DFT results

When Ge_{S} (site 3 of 3) in Pd1 S6 Ta2 (C2/m) (1 of 18 replaced) is calculated with PET-OMat-S (machine-learned potential) (remark: doubtful: it includes the strain energy of another functional's geometry), the ΔE_sub is 2.11 eV.

When Y_{Hf} (site 3 of 3) in C6 Hf5 Ti1 (P4/mmm) (1 of 20 replaced) is calculated with DFT (r2SCAN), the ΔE_sub is 2.36 eV.

When Cd_{In} (5-fold site) in Ga4 In7 Sr3 (P-1) (1 of 14 replaced) is calculated with hybrid DFT (HSE06), the ΔE_sub is 0.08 eV.

When Nb substituting for V in V2NAs (P63/mmc) (1 in 16) is calculated with SG4, the ΔE_sub is 0.20 eV.

We ran DFT (r2SCAN) on Fe_{Pt} (next to 8 Co and 4 Pt) in Co4 Pt5 (I4/mmm) (1 of 15 replaced) and found that its ΔE_sub is -0.30 eV.

When Zr_{Ta} in Ag1 Hf1 Ta1 (P4/nmm) (1 of 8 replaced) is calculated with TM (remark: doubtful: it includes the strain energy of another functional's geometry), the ΔE_sub is 0.31 eV.

We ran PET-OMat-S+D3(BJ) (machine-learned potential) on Sn substituting for Bi in Sr3Bi2Se6 (R-3m) (1 in 6) and found that its ΔE_sub is 0.18 eV.

When C substituting for N in AgH3NBr (P21/m) (1 in 12) is calculated with DFT (r2SCAN), the ΔE_sub is 2.57 eV.